[DFT-PBEsol] ordered Mg0.25Cd0.5Hg0.25S (space group No. 121): c13 = 53.77 GPa, c33 = 73.65 GPa, c44 = 25.62 GPa, Voigt-Reuss-Hill Poisson ratio ν_VRH = 0.369, polycrystalline longitudinal sound velocity = 4.093 km s⁻¹, S-wave velocity of the polycrystalline material = 1.864 km s⁻¹
[DFT-r2SCAN] MgNbGa2 (space group P4/mmm): c13 = 83.44 GPa, c33 = 191.1 GPa, c44 = 75.28 GPa, Voigt-Reuss-Hill Poisson ratio ν_VRH = 0.263, polycrystalline longitudinal sound velocity = 5.455 km s⁻¹, S-wave velocity of the polycrystalline material = 3.095 km s⁻¹
[DFT (LDA)] NbNaCs2Se4 (space group No. 121): c13 = 6.17 GPa, c33 = 48.39 GPa, c44 = 2.70 GPa, Voigt-Reuss-Hill Poisson ratio ν_VRH = 0.357
[DFT-PBEsol] AlGa2P2N (space group No. 119): c13 = 79.13 GPa, c33 = 154.3 GPa, c44 = 67.87 GPa, Voigt-Reuss-Hill Poisson ratio ν_VRH = 0.274, Vickers hardness (empirical model) = 8.477 GPa, polycrystalline longitudinal sound velocity = 6.746 km s⁻¹
[DFT-PBEsol] AgRb2Cs3Sb2 (space group No. 166): c13 = 4.20 GPa, c33 = 36.05 GPa, c44 = 3.86 GPa, Voigt-Reuss-Hill Poisson ratio ν_VRH = 0.299, polycrystalline longitudinal sound velocity = 2.276 km s⁻¹, S-wave velocity of the polycrystalline material = 1.218 km s⁻¹
[DFT-PBEsol] LaPtNiSn (space group R3m): c13 = 66.51 GPa, c33 = 105.4 GPa, c44 = 28.98 GPa, Drude ħω_p (rms average over x, y and z) = 4.526 eV, intraband plasma energy for polarisation parallel to the basal plane = 5.126 eV, intraband plasma frequency ω_p (E ∥ c) = 2.986 eV
[DFT-PBEsol] Sc4Ca3O9 (space group No. 148): c13 = 73.92 GPa, c33 = 297.7 GPa, c44 = 47.80 GPa, Voigt-Reuss-Hill Poisson ratio ν_VRH = 0.303, polycrystalline longitudinal sound velocity = 8.019 km s⁻¹, S-wave velocity of the polycrystalline material = 4.265 km s⁻¹
[DFT-PBEsol] Sn3Ti2C5 (space group No. 156): c13 = 88.41 GPa, c33 = 204.7 GPa, c44 = 75.56 GPa, Voigt-Reuss-Hill Poisson ratio ν_VRH = 0.288, polycrystalline longitudinal sound velocity = 6.414 km s⁻¹, S-wave velocity of the polycrystalline material = 3.498 km s⁻¹
[DFT-PBEsol] Al3FeMn2 (space group No. 123): c13 = 134.4 GPa, c33 = 207.0 GPa, c44 = 140.0 GPa, maximum spin magnetic moment on a single atom = 2.052 μ_B, Voigt-Reuss-Hill Poisson ratio ν_VRH = 0.255, polycrystalline longitudinal sound velocity = 7.245 km s⁻¹
[DFT-PBEsol] YMgNS (space group No. 123): c13 = 41.02 GPa, c33 = 189.7 GPa, c44 = 61.29 GPa, Voigt-Reuss-Hill Poisson ratio ν_VRH = 0.213, polycrystalline longitudinal sound velocity = 7.330 km s⁻¹, S-wave velocity of the polycrystalline material = 4.428 km s⁻¹
[DFT-PBEsol] RhTa (space group No. 123): c13 = 193.3 GPa, c33 = 433.0 GPa, c44 = 124.1 GPa, Voigt-Reuss-Hill Poisson ratio ν_VRH = 0.336, polycrystalline longitudinal sound velocity = 5.045 km s⁻¹, S-wave velocity of the polycrystalline material = 2.510 km s⁻¹
[DFT-PBEsol] Al2InSc3N6 (space group No. 156): c13 = 96.19 GPa, c33 = 470.5 GPa, c44 = 133.7 GPa, Voigt-Reuss-Hill Poisson ratio ν_VRH = 0.229, polycrystalline longitudinal sound velocity = 8.946 km s⁻¹, S-wave velocity of the polycrystalline material = 5.304 km s⁻¹
[DFT-PBEsol] Rh4Cr (space group No. 87): c13 = 187.8 GPa, c33 = 391.4 GPa, c44 = 205.4 GPa, maximum spin magnetic moment on a single atom = 1.546 μ_B, Voigt-Reuss-Hill Poisson ratio ν_VRH = 0.245, polycrystalline longitudinal sound velocity = 6.362 km s⁻¹
[DFT-PBEsol] In2AuPd (space group No. 123): c13 = 111.5 GPa, c33 = 123.3 GPa, c44 = 29.30 GPa, Drude ħω_p (rms average over x, y and z) = 7.075 eV, intraband plasma energy for polarisation parallel to the basal plane = 7.252 eV, intraband plasma frequency ω_p (E ∥ c) = 6.707 eV
[DFT-r2SCAN] Ru2VSi (space group No. 123): c13 = 211.4 GPa, c33 = 406.8 GPa, c44 = 137.5 GPa, Voigt-Reuss-Hill Poisson ratio ν_VRH = 0.299, polycrystalline longitudinal sound velocity = 7.051 km s⁻¹, S-wave velocity of the polycrystalline material = 3.777 km s⁻¹
[DFT-PBEsol] CsIrS2 (space group P-3m1): c13 = 38.95 GPa, c33 = 126.8 GPa, c44 = 31.73 GPa, Voigt-Reuss-Hill Poisson ratio ν_VRH = 0.270, polycrystalline longitudinal sound velocity = 4.273 km s⁻¹, S-wave velocity of the polycrystalline material = 2.397 km s⁻¹
[DFT-PBEsol] Ni3Fe5 (space group No. 155): c13 = 176.9 GPa, c33 = 239.3 GPa, c44 = 89.14 GPa, maximum spin magnetic moment on a single atom = 2.595 μ_B, Voigt-Reuss-Hill Poisson ratio ν_VRH = 0.362, polycrystalline longitudinal sound velocity = 5.745 km s⁻¹
[DFT-PBEsol] ordered In0.25Al0.75P0.75Sb0.25 (space group No. 160): c13 = 38.73 GPa, c33 = 138.0 GPa, c44 = 31.75 GPa, Voigt-Reuss-Hill Poisson ratio ν_VRH = 0.279, Vickers hardness (empirical model) = 5.530 GPa, polycrystalline longitudinal sound velocity = 5.757 km s⁻¹
[optB86b-vdW] WRu2Ni (space group P4/mmm): c13 = 252.9 GPa, c33 = 432.0 GPa, c44 = 199.7 GPa, Voigt-Reuss-Hill Poisson ratio ν_VRH = 0.284, polycrystalline longitudinal sound velocity = 6.076 km s⁻¹, S-wave velocity of the polycrystalline material = 3.336 km s⁻¹
[DFT-PBEsol] Sc2SbAs (space group R-3m): c13 = 62.85 GPa, c33 = 122.9 GPa, c44 = 64.33 GPa, Voigt-Reuss-Hill Poisson ratio ν_VRH = 0.269, polycrystalline longitudinal sound velocity = 5.111 km s⁻¹, S-wave velocity of the polycrystalline material = 2.872 km s⁻¹
[DFT (LDA)] SrAgO2 (space group P4/mmm): c13 = 33.51 GPa, c33 = 154.8 GPa, c44 = 34.63 GPa, Voigt-Reuss-Hill Poisson ratio ν_VRH = 0.276, polycrystalline longitudinal sound velocity = 5.521 km s⁻¹, S-wave velocity of the polycrystalline material = 3.069 km s⁻¹
[DFT-PBEsol] HfNbC (space group R3m): c13 = 111.1 GPa, c33 = 305.2 GPa, c44 = 21.88 GPa, Drude ħω_p (rms average over x, y and z) = 4.562 eV, intraband plasma energy for polarisation parallel to the basal plane = 4.288 eV, intraband plasma frequency ω_p (E ∥ c) = 5.066 eV
[DFT-PBEsol] CuAuPt2 (space group No. 123): c13 = 200.3 GPa, c33 = 254.7 GPa, c44 = 66.12 GPa, Drude ħω_p (rms average over x, y and z) = 6.739 eV, intraband plasma energy for polarisation parallel to the basal plane = 7.006 eV, intraband plasma frequency ω_p (E ∥ c) = 6.170 eV
[DFT (LDA)] PtSn2Se6 (space group No. 162): c13 = 22.50 GPa, c33 = 26.80 GPa, c44 = 9.23 GPa, Voigt-Reuss-Hill Poisson ratio ν_VRH = 0.276
[DFT-PBEsol] ZnHf2La (space group No. 123): c13 = 69.45 GPa, c33 = 102.4 GPa, c44 = 55.52 GPa, Drude ħω_p (rms average over x, y and z) = 3.586 eV, intraband plasma energy for polarisation parallel to the basal plane = 3.876 eV, mean ρ_0 × λ over crystal directions = 17.44 10⁻¹⁶ Ω m²
[DFT-r2SCAN] AuTa3 (space group No. 123): c13 = 171.1 GPa, c33 = 256.6 GPa, c44 = 71.59 GPa, Voigt-Reuss-Hill Poisson ratio ν_VRH = 0.366, polycrystalline longitudinal sound velocity = 4.091 km s⁻¹, S-wave velocity of the polycrystalline material = 1.878 km s⁻¹
[HISS] ScLiSTe (space group No. 156): c13 = 26.08 GPa, c33 = 74.37 GPa, c44 = 8.46 GPa, Voigt-Reuss-Hill Poisson ratio ν_VRH = 0.328
[DFT-r2SCAN] IrLa2Ba (space group No. 160): c13 = 11.58 GPa, c33 = 25.38 GPa, c44 = 6.19 GPa, Voigt-Reuss-Hill Poisson ratio ν_VRH = 0.320, polycrystalline longitudinal sound velocity = 2.343 km s⁻¹, S-wave velocity of the polycrystalline material = 1.205 km s⁻¹
[DFT-PBEsol] InScNa2Cl6 (space group No. 146): c13 = 15.49 GPa, c33 = 27.59 GPa, c44 = 8.72 GPa, Voigt-Reuss-Hill Poisson ratio ν_VRH = 0.346, polycrystalline longitudinal sound velocity = 3.362 km s⁻¹, S-wave velocity of the polycrystalline material = 1.631 km s⁻¹
[BEEF-vdW] Al4AsSb3 (space group P3m1): c13 = 23.46 GPa, c33 = 112.2 GPa, c44 = 24.30 GPa, Voigt-Reuss-Hill Poisson ratio ν_VRH = 0.256, Vickers hardness (empirical model) = 4.513 GPa, polycrystalline longitudinal sound velocity = 4.800 km s⁻¹
[DFT-HSE06] Sr3AsFBr2 (space group P4/mmm): c13 = 9.02 GPa, c33 = 71.71 GPa, c44 = 14.90 GPa, Voigt-Reuss-Hill Poisson ratio ν_VRH = 0.231, polycrystalline longitudinal sound velocity = 4.040 km s⁻¹, S-wave velocity of the polycrystalline material = 2.390 km s⁻¹
[DFT-PBEsol] InNbZr2 (space group No. 123): c13 = 92.17 GPa, c33 = 139.8 GPa, c44 = 59.50 GPa, Drude ħω_p (rms average over x, y and z) = 4.436 eV, intraband plasma energy for polarisation parallel to the basal plane = 4.980 eV, mean ρ_0 × λ over crystal directions = 10.64 10⁻¹⁶ Ω m²